Computed values

Nb2WMoSe8 (space group Pmm2), neutral He interstitial, 24-atom cell, from the pure elements by rev-vdW-DF2 => formation energy 0.69 eV